Simulation summary

At the PBEsol level, the (001) surface of Nb3CN2 (space group Immm) (9.5 Å film) (remark: doubtful: it includes the strain energy of another functional's geometry) shows a surface formation energy of 2.09 J/m2.

According to PBEsol, Cu-site Ag in monoclinic CuAlSiSe4 (space group C2, monoclinic) (sublattice concentration 1/6) (remark: doubtful) has a near-Fermi-level density of states (DOS, window half-width ≈ 0.4 eV) of 0.287 states/eV per atom.

At the r2SCAN+D3(BJ)-ATM level, the neutral Li interstitial in rhombohedral ordered Mg0.6Zn0.4O (space group R-3m, rhombohedral) (40-atom cell, μ_i = μ_i(pure element)) (remark: doubtful: it includes the strain energy of another functional's geometry) shows an energy of formation of 2.99 eV.

At the PBE+D3(BJ) level, an atomically thin sheet of trigonal VAsBr (space group P3m1, trigonal) (1 layer thick) (remark: doubtful) shows an average nearest-neighbor distance of 2.513 angstrom, a separation of the outermost nuclei along the surface normal of 3.195 angstrom and an a-axis lattice constant of 3.416 angstrom.

According to LDA, tetragonal Ni8Ag2Cu2SnSb3 (space group I4/mmm, tetragonal) has a near-Fermi-level density of states (DOS, window half-width ≈ 0.4 eV) of 0.545 states/eV per atom.

According to PBEsol, O-site N in hexagonal YAgO2 (space group P63/mmc, hexagonal) (sublattice concentration 1/16) has an a-axis lattice constant of 3.494 angstrom, a length of lattice vector c of 12.24 angstrom, an average distance from the impurity site to the 4 nearest atoms of 2.221 angstrom and an atomic volume change ΔΩ/Ω_0 of 0.285 %.

According to LDA, a (110)-oriented surface of rocksalt TaC (space group Fm-3m, cubic) (film 12.6 angstroms in thickness) (remark: doubtful: it includes the strain energy of another functional's geometry) has a surface formation energy of 3.92 J/m2. In the lab, TaC (phase not stated) shows a mean surface energy of 1.29 J/m² (1373 K).

At the PBE level, tetragonal CeCu2SiGe (space group I4mm, tetragonal) shows a largest on-site spin moment of 0.435 μB.